Computed values

Task: estimate the MACE-MPA-0 (machine-learned potential) result for potassium monoxide (K2O) (space group Pnma).
Answer: shear modulus (Hill average) 11.12 GPa, Young's modulus (Hill average) 29.07 GPa, Poisson's ratio (Hill average) 0.307, longitudinal speed of sound in a polycrystal 4.083 km/s, transverse speed of sound in a polycrystal 2.155 km/s and elastic Debye temperature 256.9 K

Q: What does SevenNet-0 (machine-learned potential) give for Al4Hf2Zr (space group I4/mmm)?
A: The shear modulus (Hill average) is 24.43 GPa, the Young's modulus (Hill average) is 67.85 GPa, the elastic constant C11 is 177.0 GPa, the elastic constant C12 is 98.07 GPa, the elastic constant C13 is 68.09 GPa and the elastic constant C33 is 122.2 GPa.

Q: What does PET-OMat-S (machine-learned potential) give for PtFe5Mn2 (space group P4mm)?
A: The shear modulus (Hill average) is 64.69 GPa, the Young's modulus (Hill average) is 163.9 GPa, the elastic constant C11 is 174.4 GPa, the elastic constant C12 is 81.00 GPa, the elastic constant C13 is 99.37 GPa and the elastic constant C33 is 148.1 GPa.

Task: estimate the DFT-PBEsol result for MgPb4SeTe4 (space group I4/mmm).
Answer: shear modulus (Hill average) 25.81 GPa, Young's modulus (Hill average) 64.79 GPa, elastic constant C11 76.69 GPa, elastic constant C12 46.39 GPa and elastic constant C13 7.65 GPa

Q: What does DFT-r2SCAN give for ScNa2SbSe4 (space group P2/m)?
A: The shear modulus (Hill average) is 28.32 GPa, the Young's modulus (Hill average) is 69.88 GPa, the Poisson's ratio (Hill average) is 0.234, the longitudinal speed of sound in a polycrystal is 4.262 km/s and the transverse speed of sound in a polycrystal is 2.512 km/s.

Task: estimate the EAM (force field) result for Ni14CoFe (space group Amm2).
Answer: shear modulus (Hill average) 73.91 GPa, Young's modulus (Hill average) 192.7 GPa, Poisson's ratio (Hill average) 0.304, longitudinal speed of sound in a polycrystal 5.445 km/s, transverse speed of sound in a polycrystal 2.891 km/s and elastic Debye temperature 432.6 K

Q: What does PET-MAD-S 1.6 (machine-learned potential) give for Al3Ta5 (space group I4/mcm)?
A: The shear modulus (Hill average) is 82.57 GPa, the Young's modulus (Hill average) is 213.1 GPa, the elastic constant C11 is 327.8 GPa, the elastic constant C12 is 95.47 GPa, the elastic constant C13 is 94.13 GPa and the elastic constant C33 is 303.6 GPa.

Task: estimate the MACE-MPA-0 (machine-learned potential) result for La3SiN (space group Cmcm) (remark: doubtful: it relaxed to a cell whose proportions differ from the given one's by over 8%).
Answer: shear modulus (Hill average) 25.14 GPa, Young's modulus (Hill average) 65.59 GPa, Poisson's ratio (Hill average) 0.304, longitudinal speed of sound in a polycrystal 3.800 km/s, transverse speed of sound in a polycrystal 2.015 km/s and elastic Debye temperature 230.5 K

Q: What does SevenNet-0 (machine-learned potential) give for Sn2Sc2O7 (space group C2/m)?
A: The shear modulus (Hill average) is 36.69 GPa, the Young's modulus (Hill average) is 99.11 GPa, the Poisson's ratio (Hill average) is 0.351, the longitudinal speed of sound in a polycrystal is 5.990 km/s, the transverse speed of sound in a polycrystal is 2.873 km/s and the elastic Debye temperature is 390.7 K.

Task: estimate the r2SCAN+D3(BJ) result for hafnium(IV) selenide (HfSe2) (space group Pnma).
Answer: shear modulus (Hill average) 27.94 GPa, Young's modulus (Hill average) 75.95 GPa, Poisson's ratio (Hill average) 0.359, longitudinal speed of sound in a polycrystal 3.728 km/s and transverse speed of sound in a polycrystal 1.749 km/s

Q: What does EAM (force field) give for Al2CuNiCo (space group P3m1)?
A: The shear modulus (Hill average) is 20.98 GPa, the Young's modulus (Hill average) is 58.97 GPa, the elastic constant C11 is 131.5 GPa, the elastic constant C12 is 104.9 GPa, the elastic constant C13 is 71.47 GPa and the elastic constant C33 is 175.6 GPa.

Task: estimate the MACE-MPA-0 (machine-learned potential) result for SrTlO3 (space group Pm-3m) (on the lattice of BaTlO3).
Answer: shear modulus (Hill average) 27.35 GPa, Young's modulus (Hill average) 72.70 GPa, elastic constant C11 129.8 GPa, elastic constant C12 41.40 GPa, elastic constant C44 19.63 GPa and Poisson's ratio (Hill average) 0.329

Q: What does EAM (force field) give for Pt9Ti2Mg (space group P4/mmm)?
A: The shear modulus (Hill average) is 46.08 GPa, the Young's modulus (Hill average) is 128.8 GPa, the elastic constant C11 is 251.6 GPa, the elastic constant C12 is 192.6 GPa, the elastic constant C13 is 189.5 GPa and the elastic constant C33 is 248.2 GPa.

Task: estimate the DFT-r2SCAN result for Sr2PI (space group R-3m).
Answer: shear modulus (Hill average) 19.91 GPa, Young's modulus (Hill average) 49.27 GPa, elastic constant C11 64.65 GPa, elastic constant C12 17.52 GPa and elastic constant C13 17.72 GPa

Task: estimate the PET-OMat-S (machine-learned potential) result for Cd2Zn2STe3 (space group R3m).
Answer: shear modulus (Hill average) 15.16 GPa, Young's modulus (Hill average) 40.38 GPa, elastic constant C11 58.22 GPa, elastic constant C12 30.62 GPa, elastic constant C13 26.20 GPa and elastic constant C33 81.07 GPa

Task: estimate the PET-OMat-S (machine-learned potential) result for IrLaC2 (space group P4_1).
Answer: shear modulus (Hill average) 48.22 GPa, Young's modulus (Hill average) 130.9 GPa, elastic constant C11 221.2 GPa, elastic constant C12 100.9 GPa, elastic constant C13 111.9 GPa and elastic constant C33 308.2 GPa